First-principles data

Al3B2P5 in R3m, Ga_Al (site 2 of 3), 1 of 9 replaced; r²SCAN; lattice constant a: 3.602 Å; lattice constant c: 45.17 Å; mean distance from the doped site to its 4 nearest neighbours: 2.299 Å; change in volume per atom: -0.162 %
chalcopyrite zinc tin phosphide, Mo_Sn, 1 of 10 replaced; r²SCAN; lattice constant a: 5.632 Å; lattice constant c: 11.29 Å; mean distance from the doped site to its 4 nearest neighbours: 2.376 Å; change in volume per atom: -0.916 %
KLaNb2O6 in I-42m; r²SCAN; lattice constant a: 5.675 Å; lattice constant c: 8.076 Å; density: 5.872 g/cm³; mean distance to the nearest neighbour: 2.154 Å; shortest distance between two atoms: 2.019 Å
Co3CdN in Pm-3m, O_N, 12.5% O substitution; PBEsol; lattice constant a: 3.789 Å; mean distance from the doped site to its 6 nearest neighbours: 1.935 Å; change in volume per atom: 0.445 %